HfSn2SiO8 [I-4m2], Al_Si, sublattice concentration 1/4 by hybrid DFT (HSE06) (remark: doubtful: it includes the strain energy of another functional's geometry) -> substitutional energy 3.23 eV
beta-aluminium titanate [Cmcm], Ni_Al, sublattice concentration 1/12 by hybrid DFT (HSE06) -> calculated widest band gap in the vicinity of the Fermi level 2.647 eV, calculated E_LUMO − E_HOMO 2.647 eV, cell spin magnetic moment 3 μB, maximum site-projected spin moment 2.137 μB
Ru2In3Pb [Fmmm] by PET-OMAD-S (machine-learned potential) -> bulk elastic modulus 103 GPa
CoCuCrS4 [P222] by hybrid DFT (HSE06) (remark: doubtful) -> magnetic moment per atom 0.29 μ_B/atom
CoPt4 [I4/mmm], Ni_Co, sublattice concentration 1/5 by PBEsol+DMFT -> highest long-lived on-site d-electron moment in the paramagnetic (PM) phase 1.526 μB, largest instantaneous d-shell magnetic moment 1.911 μB
AgIn3As2S2 [P-4m2] by hybrid DFT (HSE06) -> calculated widest band gap in the vicinity of the Fermi level 0.659 eV, calculated E_LUMO − E_HOMO 0.659 eV
RbAgS3, (001) thin film, roughly 10 angstroms thick, using the ordered phase's crystallographic axes, outermost sulfur atoms replaced by tellurium by hybrid DFT (HSE06) -> E_vac − E_VBM 5.29 eV
aluminium phosphide(001) slab [P4_2/mnm], film thickness 11.7 Å by hybrid DFT (HSE06) -> calculated minimum vertical band gap 2.615 eV; vs measured: bulk AlP (zincblende, F-43m): smallest direct gap 3.62 eV (298 K)
HfPdZn2(110) slab [F-43m], film thickness 8.9 Å by MS-PBEl -> work function Φ 4.20 eV
Y4Pd3Cu [Pmm2] by DFT (r2SCAN) -> electronic density of states near the Fermi level (within about 0.4 eV) 0.645 states/eV per atom
Mg4La2PtAg(110) slab [Amm2], film thickness 9.7 Å by hybrid DFT (HSE06) -> calculated E_gap 0.00 eV
Ti2Pd2GaBi [I-42d], (110) surface, 6.5 Å film by DFT-PBEsol -> surface energy 1.59 J/m²
Li5CuSb2S8 [P1] by DFT-PBEsol -> volume 21.0 A^3/atom
Zn3Mo2O9 [P21/m], P substituting for O (site 5 of 7), 1 in 36 by hybrid DFT (HSE06) -> calculated widest band gap in the vicinity of the Fermi level 1.668 eV, calculated E_LUMO − E_HOMO 1.668 eV, cell spin magnetic moment 1 μB, maximum site-projected spin moment 0.430 μB
Y2ScAu [Imm2] by PET-OMAD-S (machine-learned potential) -> heat of formation -0.42 eV atom⁻¹
Cd5S4Se(100) slab [I-4], film thickness 18.6 Å by DFT (r2SCAN) -> E_vac − E_CBM 4.97 eV
TaV3Mn2Os2 [I4mm] by MACE-MPA-0 (machine-learned potential) -> aggregate shear-wave velocity V_S 2.790 km/s, elastic Debye temperature θ_D 391.7 K
Pb3Sn2Se2Te3(110) slab [C2/m], film thickness 8.3 Å by DFT (LDA) -> E_vac − E_CBM 4.07 eV
Zr5In [P-62m], Mo substituting for Zr (next to 2 In and 10 Zr), 1 in 30 by DFT-PBEsol -> electronic density of states near the Fermi level (within about 0.4 eV) 1.048 states/eV per atom
In2Al5P2As5 [Cm], V_P^0 (next to 4 Al), simulation box of 42 atoms by SOGGA -> calculated widest band gap in the vicinity of the Fermi level 0.369 eV, calculated E_LUMO − E_HOMO 0.000 eV
Sr2CuZn7 [C222], Ni_Zn (site 4 of 5), sublattice concentration 1/21 by BEEF-vdW -> electronic density of states near the Fermi level (within about 0.4 eV) 0.521 states/eV per atom
Sr2MgGa7 [P-4m2], V_Ga^0 (site 2 of 5), supercell size: 30 atoms, reference: pure elements by hybrid DFT (HSE06) (remark: doubtful: it includes the strain energy of another functional's geometry) -> E_f 0.89 eV
FeIr2Ga4 [C2/m] by PBEsol+DMFT -> calculated E_gap 0.00 eV
In8TeS2Se5 [P3m1], P substituting for S (site 1 of 2), 1 in 6 by HSE06+D3(BJ) (remark: doubtful) -> cell spin magnetic moment 0.993 μB, maximum site-projected spin moment 0.223 μB
HgZn4S2Te3 [R3m] by PET-MAD-S 1.6 (machine-learned potential) -> bulk elastic modulus 52 GPa
CrTaC2(110) slab [P4/mmm], film thickness 4.3 Å by DFT (LDA) (remark: doubtful) -> magnetic moment per atom 0.00 μ_B/atom
MgSnP(100) slab [P4/nmm], film thickness 8.8 Å by r2SCAN+SOC (remark: doubtful) -> electronic density of states near the Fermi level (within about 0.2 eV) 0.305 states/eV per atom
Ti3InN(010) slab [C2/m], film thickness 6.2 Å by DFT-PBEsol -> work function Φ 3.84 eV
Pt4NiAu [P4/mmm] by mBEEF (remark: doubtful) -> magnetic moment per atom 0.33 μ_B/atom
Ta2Mo3 [P4/mmm] by DFT (r2SCAN) -> heat of formation -0.18 eV atom⁻¹
NaLuSe2 [R-3m] by DFT (r2SCAN) -> volume 24.5 A^3/atom
NbMo5Pt2 [P-4m2], neutral Mo vacancy (site 1 of 2), 32-atom cell by hybrid DFT (HSE06) -> electronic density of states near the Fermi level (within about 0.4 eV) 0.802 states/eV per atom